First-principles data

| Formula | Symmetry | Method | avg. Im ε_inter for λ from 800 to 2500 nm |
|---|---|---|---|
| HoCuGe | No. 186 | r²SCAN | 13 |
| Ca3Pt2Zn2As4 | P-3m1 | r²SCAN | 5.1 |